DFT results

r2SCAN gives BaTi2O5 (Cmce) a G of 53 GPa and a Young's modulus E of 136 GPa.
r2SCAN+U gives Cr8O21 (P-1) a calculated density of 3.08 g/cc and a decomposition energy ΔEd (compound minus competing phases) of 38 meV/atom.
RPBE predicts that the (001) facet of WSi (P4/nmm) has an Ead of O using RPBE of -0.107 eV.
LDA gives PrPdZn (P-62m) (compare: structure) (remark: 4f levels left out) a V0 (LDA) of 19.87 Å³ per atom and an energy of formation ΔEf (DFT-LDA) of -0.648 eV/atom.
the study of a defect (r2SCAN+rVV10, against HSE06's band edges) gives Bi on Se's site in HgZn3Se4 (Pmn21) a defect formation energy at mid-gap under the most favorable growth conditions of 2.70 eV and a defect formation energy E_f (most stable site, EF at mid-gap, growth conditions favoring the defect) of 2.70 eV.
PBEsol gives La16MnCu15Sb32 (I-42m) a G of 34 GPa and a Young's modulus E of 88 GPa.
r2SCAN gives K3VO4 (I-42m) (spin-paired calculation) a computed smallest direct gap of 4.33 eV.
DD-r2SCANH with spin-orbit coupling gives AlSiSe3 (P-31m) a computed band gap of 2.88 eV.